formula & space group & system & theory & total spin-up minus spin-down population of the Na atoms [electrons] & total spin-up minus spin-down population of the O atoms [electrons] & total spin-up minus spin-down population of the Zn atoms [electrons] \\
\hline
wurtzite ZnO & P63mc & Na on Zn's site next to Na on Zn's site, charge -1, spin 1/2, about Cs symmetry & DD-PBE0 on HSE06 geometries & 0.01 & 0.98 & 0.01 \\